DFT results

| Crystal | Symmetry | System | Functional | Remark | non-radiative electron-capture barrier by Marcus theory, starting from charge state 0 [eV] |
|---|---|---|---|---|---|
| monoclinic HfO₂ | P2₁/c | Hf self-interstitial (Hfᵢ), N↑ − N↓ equivalent to 0 μB at q = 0 and 1 μB at q = -1 | DFT-HSE06 | from an extrapolated curve; such barriers missed their lab check, and real ones can be far lower | 0.02 |